ωB97M-V//ωB97X-D3(BJ) gives the loss of Br⁻ from TaCl3Br on gas-phase electron attachment to leave neutral TaCl3 (remark: not checked against measurements; a ground state's spin is unsure; spin-contaminated) a thermochemical threshold energy at 0 K of 0.29 eV.

harmonic transition-state theory on r2SCAN+rVV10//rev-vdW-DF2 gives CH2N(ads) → HCN(ads) + H(ads) on NiSi(111) with mixed Ni/Si termination (remark: the same calculation in rev-vdW-DF2 missed its lab check on barriers) a log10 of the forward rate constant in s⁻¹ (200 °C) of -1.1, a log10 of the forward rate constant in s⁻¹ (300 °C) of 1.4, a log10 of the forward rate constant in s⁻¹ (400 °C) of 3.2 and a log10 of the backward rate constant in s⁻¹ (300 °C, per site at unit coverages) of -0.7.

harmonic transition-state theory on r2SCAN+rVV10//rev-vdW-DF2 predicts that the reaction SiBrI2* → SiI2* + Br* on Si-terminated tetragonal WSi2(112) (remark: the same calculation in rev-vdW-DF2 missed its lab check on barriers; the saddle has no imaginary mode on a rigid slab) has a log10 of the forward rate constant in s⁻¹ (200 °C) of 11.2, a log10 of the forward rate constant in s⁻¹ (300 °C) of 11.4 and a log10 of the forward rate constant in s⁻¹ (400 °C) of 11.6.

scalar-relativistic PBE0 predicts that an isolated neutral Br–I atom pair (state: lowest found, energy reference: free atoms) (remark: not checked against measurements) has an interaction energy (0.7 Å apart) of 926.7 eV, an interaction energy (0.8 Å apart) of 563.6 eV, an interaction energy (0.9 Å apart) of 351.6 eV, an interaction energy (1 Å apart) of 227.9 eV, an interaction energy (1.1 Å apart) of 152.2 eV and an interaction energy (1.2 Å apart) of 103.1 eV.

LDA + Landauer transport gives Co at the Σ3 (111)[1-10] symmetric tilt grain boundary (coherent twin) in fcc Cu (substituting for Cu, 1.51 solute atoms per nm²) (remark: the same calculation in r2SCAN missed its lab check on pure metals' clean boundaries; the solute hardly binds there; the solute's site lies off the boundary plane; the functionals differ widely on the added resistance; what a magnetic solute adds depends strongly on the functional; may not be converged) a specific resistance added to the clean boundary's of 0.123 fΩ m², a specific resistance of 0.148 fΩ m², a mean electron reflection probability of 14.2 % and a Landauer conductance per area of 0.9580 ×10¹⁵ S/m².

LAK on r2SCAN geometries gives an O atom (neighbours Ga at 1.87 Å (which has 4 O), Zn at 1.95 Å (4 O), Zn at 1.97 Å (3 O); 2.95 Å from the defect) at an O vacancy (charge +1; the missing O was bonded to 1 Ga and 2 Zn; nearest metals Zn at 1.5 Å, Zn at 1.8 Å, Ga at 2.9 Å, Zn at 3.0 Å and Zn at 3.5 Å) in amorphous Ga-Zn-O with Ga:Zn = 1:5 (remark: a learned potential made the glass; it may ionize in a larger cell; this form is never the stable one in HSE06) a net s spin on the atom (in its PAW sphere) of 0.017 electrons and a net p spin on the atom (in its PAW sphere) of 0.056 electrons.

r2SCAN with half a core hole gives the mean spectrum of 8 random O atoms in a-InGaZnO4 (no defects, quench #8, broadening = 1 eV, energy calibrated to expt. ZnO peak) (remark: not checked against measurements; a learned potential made the glass) a peak cross-section of the O K-edge absorption (the only peak) of 0.98 Mb.

scalar-relativistic ωB97M-V gives an isolated neutral Kr–Bi atom pair (state: lowest found, energy reference: free atoms) (remark: not checked against measurements) an interaction energy (0.35 Å apart) of 10196.4 eV, an interaction energy (0.4 Å apart) of 7048.2 eV, an interaction energy (0.45 Å apart) of 4964.2 eV, an interaction energy (0.5 Å apart) of 3548.2 eV, an interaction energy (0.6 Å apart) of 1943.3 eV and an interaction energy (0.7 Å apart) of 1147.8 eV.

LAK on r2SCAN geometries gives bismuth-doped SiGe (F-43m) with a dopant concentration of 3.7×10²⁰ atoms/cm³ (1.56% of the silicon replaced) (non-SOC calculation, ordered alloy host at its undoped r2SCAN lattice constants, periodic neutral impurity array) (remark: the same calculation in HSE06 missed its lab check) a computed change in the band gap on doping (between the host-like band edges) of -0.037 eV.

rev-vdW-DF2 gives the band of the O-C stretch of CH3 bonded to O (mixed with the skeletal bend at Ru bonded to O and 9 Ru; one mode per cell) at the reacting site before the step OMe* + H* → MeOH (earlier: MeOH dissociates at a bond to H) on bare Ru(0001) surface (1.0 nm² surface cell) a mean length of the stretching bonds of 1.438 Å.

B2GP-PLYP-D3(BJ)//ωB97X-D3(BJ) predicts that the gas-phase dissociation C2HF3 → CF2=CH + F (parent molecule: trifluoroethylene) (remark: not checked against measurements) has a bond dissociation energy at 0 K of 5.07 eV.

r2SCAN+rVV10 predicts that Ti_3 cluster on the clean TiN(100) surface (energetically preferred flat adsorption geometry) (remark: its magnetic state differs between methods) has a shortest Ti-Ti distance within the cluster of 2.54 Å, a shortest distance to a surface N atom of 1.94 Å, a net Bader charge on the cluster of 1.11 e, a net Hirshfeld spin moment on the cluster of 3.3 μB and an adhesion energy against the free cluster frozen in this shape (positive if bound) of 7.67 eV.

CCSD(T)//PBE0-D3(BJ) gives the gas-phase reaction Hf(OH) → Hf + OH (remark: not checked against measurements; spin-orbit coupling is treated only roughly) a bond dissociation enthalpy at 298 K of 541.2 kJ/mol.

r2SCAN gives an extra Bi atom in organosilicate glass (SiCOH) with CH2 as a quarter of its bridges (charge +1, Fermi level at mid-gap, mean over cells' lowest sites) (remark: not checked against measurements; the glass is a bond-switching model) a solution energy (against bulk Bi) of 3.07 eV and a solution energy (against a free Bi atom) of 0.79 eV.

RPBE//rev-vdW-DF2 predicts that I-covered NbSi2(10-12) surface with Si termination (atomic I adlayer) (supercell area of 1.53 nm²) (remark: not checked against measurements; the surface itself rearranges) has a mean formation energy per adsorbate (6.5 per nm², against I2(g)) of -0.95 eV and a mean formation energy per adsorbate (7.8 per nm², against I2(g)) of -0.69 eV.

PBEsol gives ZrPtSi in Pnma (r²SCAN geometry, b < a < c setting) a ballistic conductance per area (across the (111) plane) of 0.0680 ×10¹⁵ S/m².

r2SCAN+rVV10 gives a rocksalt-structured SrO/BaO superlattice with (110) interfaces (2 and 2 cation planes in turn, stress-free, space group Pmmn) (remark: not checked against measurements) an effective coordination number of Ba of 5.9, a largest displacement of Ba from its ideal site of 0.04 Å and a largest displacement of O from its ideal site of 0.15 Å.

r2SCAN gives a substitutional mercury impurity at the silicon site (Hg_Si) in 4H-SiC in P63mc (minimum-energy configuration at every charge state) (remark: not checked against measurements) a lowest principal value of the elastic dipole (positive if it expands the crystal) (charge 0) of 12.6 eV, a middle principal value of the elastic dipole (positive if it expands the crystal) (charge 0) of 12.6 eV and a highest principal value of the elastic dipole (positive if it expands the crystal) (charge 0) of 21.6 eV.

HSE06 on r2SCAN geometries gives an O atom (neighbours Ga at 1.92 Å (which has 4 O), In at 2.11 Å (5 O), In at 2.21 Å (4 O); 3.25 Å from the defect) at an O vacancy (charge +1; the missing O was bonded to 3 In and 1 Zn; nearest metals In at 2.0 Å, Zn at 2.1 Å, In at 2.2 Å, In at 2.6 Å and Zn at 3.6 Å) in amorphous In-Ga-Zn oxide (In:Ga:Zn = 2:1:2) (remark: not checked against measurements; a learned potential made the glass; this form is never the stable one in HSE06) an isotropic ¹⁷O hyperfine coupling of -35.0 MHz, a principal ¹⁷O hyperfine value (smallest in size) of -27.7 MHz, a principal ¹⁷O hyperfine value (middle in size) of -27.8 MHz and a principal ¹⁷O hyperfine value (largest in size) of -49.6 MHz.

LC-ωPBE-D3(BJ)/SMD//B3LYP-D4 with no outer waters and a literature proton hydration energy gives the aqueous equilibrium [Ag(C3H4N2)(H2O)2]⁺ ⇌ [Ag(C3H4N2)(OH)] + H2O + H⁺ (ligand, in any protonation state: imidazole) (remark: the same calculation in ωB97M-V/SMD missed its lab check; the method's mean absolute error on like measurements is 4.1 log units) a pKa at 25 °C of 10.4.

r2SCAN+rVV10//rev-vdW-DF2 predicts that the surface reaction cyclo[C(CH2CH3)(SiH)CHCHCHCH](ads) → EtCp(ads) + SiH(ads) on Ru/Si-terminated RuSi(110) (CsCl structure) (remark: the same calculation in rev-vdW-DF2 missed its lab check) has an activation barrier from the adsorbed reactant of 0.72 eV.

transition-state theory on r2SCAN+rVV10 predicts that H2 adsorbed on a full inhibitor layer of (diethylamino)trimethylsilane (bound by SiMe3(NEt2) + H* → SiC3H9* + C4H11N; 2.8 per nm²) on non-crystalline SiO2 with 4.1 surface OH groups per square nanometer (cell footprint 1.45 nm², gas pressure set to 10 Pa) (remark: this method missed its lab check on layers' densities and losses; one patch of a glass that a learned potential made; the slab has a lower form) has a log10 of the equilibrium fractional coverage by the intact molecule, ignoring reactions (250 °C) of -6.6.

rev-vdW-DF2 predicts that one zinc atom incorporated on the iridium sublattice of IrAl at 0.3 Å below the Al/Ir-terminated (110) face (remark: this method missed its lab check on pure metals) has a substitution energy (Zn taken from solid Zn, Ir returned to solid Ir) of 0.54 eV and a segregation energy (from the like site 4.4 Å deep, negative if this site is favored) of -1.44 eV.

r2SCAN+rVV10 predicts that adsorbed S on the H-saturated Si(111) surface, one H per surface Si atom (0.87/nm² coverage) (remark: not checked against measurements; at best metastable, as a reacted form is lower in r2SCAN+rVV10; a bond of the surface opens) has an adsorption energy (negative if bound) of -3.05 eV.